Computed values

compound & case & functional & remark & core-level Ga 2p binding-energy shift (relative to its element's mean in the defect-free film) [eV] \\
\hline
InGaZnO4 quenched into the amorphous state at 3 K ps⁻¹ & Ga atom (neighbours O at 1.82, 1.87 and 1.88 Å; H at 1.53 Å; nearest metal Ga at 3.02 Å; 1.53 Å from the defect) at an O vacancy holding one H (charge -1; as H on metal; the missing O was bonded to 1 In and 2 Ga; nearest metals Ga at 1.6 Å, In at 1.6 Å, Ga at 2.2 Å, In at 3.1 Å and Ga at 3.6 Å) & r²SCAN ΔSCF & not checked against measurements; a learned potential made the glass; metals trap two of the electrons, and in HSE06 such forms are almost never as stable as charge +1; without the cell's charged background, about 0.2 eV higher per unit of positive charge & -0.63 \\